{"formula": "Y4NbTe5", "sg": "I4/m", "case": "wavelength: 633, thickness: 10", "xc": "r2SCAN meta-GGA", "colour coordinate b*": 24, "CIELAB chroma C*ab": 27, "flat-surface solar absorptance [%]": 50, "visible light transmittance of a film 10 nm thick [%]": 65, "photon-energy span of the hyperbolic band [eV]": 0.00, "633 nm reflectivity contrast between light polarizations [points]": 4}
{"formula": "BaPtBi", "sg": "P6_3/mmc", "case": "wavelength: 633, thickness: 10", "xc": "DFT (PBEsol)", "colour coordinate b*": 21, "CIELAB chroma C*ab": 21, "flat-surface solar absorptance [%]": 52, "visible light transmittance of a film 10 nm thick [%]": 47, "photon-energy span of the hyperbolic band [eV]": 0.24, "633 nm reflectivity contrast between light polarizations [points]": 25}
{"formula": "Li2BaBi2", "sg": "I4/mmm", "case": "wavelength: 633, thickness: 10", "xc": "DFT (PBE)", "colour coordinate b*": -12, "CIELAB chroma C*ab": 14, "flat-surface solar absorptance [%]": 50, "luminous transmittance T_lum at a film thickness of 10 nm [%]": 44, "photon-energy span of the hyperbolic band [eV]": 1.03}